crystal, case, functional, remark, C_Q(¹⁷O) [MHz]
a-InGaZnO4 (cooling rate 3 K/ps), "O atom (bonded to 1 In, 1 Ga and 2 Zn at 1.87 to 2.20 Å), defect-free, quenched sample 7", r²SCAN with semicore states, such values missed their lab check; a learned potential made the glass, -2.88